Computed values

Task: estimate the HSE06 result for V_O near the a-SiO₂/a-InGaZnO₄ interface (2.2 Å into the amorphous InGaZnO4 from interface 2, at a site bonded to 1 Ga + 2 Zn) (remark: one site in one model; one charge is only metastable; the glass itself may hold the carrier; the defect moves or rebonds away from this site; not converged with the cell's size; an unsure charge correction; a lower structure may be missing; this method missed its lab check).
Answer: thermodynamic charge-state transition energy (+2/+1) measured from the valence band top of amorphous InGaZnO₄ 3.43 eV, E_C − E_t (+2/+1, a-InGaZnO₄) -0.81 eV, thermodynamic charge-state transition energy (+2/+1) measured from the valence band top of amorphous SiO₂ 4.60 eV, E_C − E_t (+2/+1, a-SiO₂) 2.87 eV, thermodynamic charge-state transition energy (+2/0) measured from the valence band top of amorphous InGaZnO₄ 2.77 eV and E_C − E_t (+2/0, a-InGaZnO₄) -0.14 eV